We ran HSEsol on Mn4SiC2As (P-6m2) (remark: not the ground state) and found that its calculated band gap is 0.00 eV.
We ran optB88-vdW on C8H28F6N2O4V2 (P-1) (at 2 GPa) (remark: doubtful: it relaxed to a cell whose proportions differ from the given one's by over 8%) and found that its largest atomic spin magnetic moment is 0.990 Bohr magnetons.